Simulation summary

compound  case  functional  breaking Ru-N bond distance at the TS [Å]  abs(ν_imag) at the TS, rigid slab [cm⁻¹]  Bader charge on the adsorbate in the transition state (net) [e]  change in forward activation energy on including zero-point energy [eV]
reaction Ru(Me-amd)(CO)2* → Ru(CO)2* + Me-amd* on Ru(10-11)  Me-amd: N,N'-dimethylacetamidinate  rev-vdW-DF2  2.69  219  -1.10  -0.03